DFT results

* Pt-Ag-Cu compound PtAgCu2 in #25, (110) facet, 8.8 Å film: PET-OMAD-S (machine-learned potential) surface energy 1.4 J/m²
* Mo in Im-3m, (110) surface, 6.7 Å film: optB86b-vdW density of states within about 0.2 eV of the Fermi level 1.036 states/eV per atom
* MgCdGa4O8 in F-43m: PBE+D3(BJ) energy of formation -1.9 eV per atom
* ordered In0.6Al0.4As0.8P0.2 in #1: HSE06@PBE computed band gap 1.3 eV